[r²SCAN+rVV10] InSn2Sb (I-42d): shear modulus = 21 GPa, Young's modulus = 55 GPa